DFT results

We ran r2SCAN+rVV10 on WOCl4 adsorbed on a full inhibitor layer of (dimethylamino)trimethylsilane (bound by SiMe3(NMe2) + H* → SiC3H9* + C2H7N; 2.7 per nm²), less one molecule per cell, on amorphous Al2O3 with 7.2 OH/nm² (supercell area of 1.11 nm²) (remark: one patch of a glass that a learned potential made; the adsorbed precursor has a lower state, perhaps behind a barrier; the slab has a lower form) and found that its shortest distance from the molecule's Cl to the surface's H is 2.39 angstrom, its shortest distance from the molecule's W to the surface's O is 2.08 angstrom, its height of the precursor W atom above the topmost heavy atom of the undisturbed layer is -1.6 angstrom and its net molecular charge in the adsorbed state (Bader partitioning) is -0.21 e.
When WCl5 adsorbed on TiN(111) capped by 1 ML O in the next-layer N positions, with one in three O bearing H (supercell area of 0.93 nm²) is calculated with r2SCAN+rVV10 (remark: crowded by its periodic images; includes a surface proton's move; the adsorbed molecule is an ion), the shortest distance from the molecule's Cl to the surface's H is 1.94 angstrom, the Δd_max(W–Cl)/d_0 upon adsorption is 4 % and the net molecular charge in the adsorbed state (Bader partitioning) is -0.59 e.
We ran r2SCAN+rVV10 on MoCl5 adsorbed on a full inhibitor layer of aniline (bound by aniline + OH* → C6H6N* + H2O; 3.6 per nm²), less one molecule per cell, on Co native oxide surface model: wurtzite CoO(0001), 5.7 OH/nm², all bridging (supercell area of 1.40 nm²) (remark: the reference layer relaxed to a lower form) and found that its shortest distance from the molecule's Cl to the surface's H is 2.50 angstrom, its shortest distance from the molecule's Cl to the surface's Co is 2.45 angstrom, its height of the precursor Mo atom above the topmost heavy atom of the undisturbed layer is -1.3 angstrom and its net molecular charge in the adsorbed state (Bader partitioning) is -1.04 e.
When HfCl4 adsorbed on a full inhibitor layer of pyridine (bound by pyridine → pyridine*; 1.9 per nm²) on Ru(0001) surface covered by disordered RuO2 with 3.8 OH/nm² (Ru native-oxide model) (supercell area of 1.57 nm²) is calculated with r2SCAN+rVV10 (remark: one patch of a glass that a learned potential made; the reference layer relaxed to a lower form), the shortest distance from the molecule's Cl to the surface's H is 2.06 angstrom, the shortest distance from the molecule's Hf to the surface's O is 2.06 angstrom, the height of the precursor Hf atom above the topmost heavy atom of the undisturbed layer is -2.4 angstrom and the net molecular charge in the adsorbed state (Bader partitioning) is -0.11 e.